First-principles data

- orthorhombic cesium lithium tantalum oxide CsLiTa₂O₆ (space group Pmm2, No. 25): DFT-PBEsol (remark: doubtful) Debye temperature derived from elastic moduli 426.1 K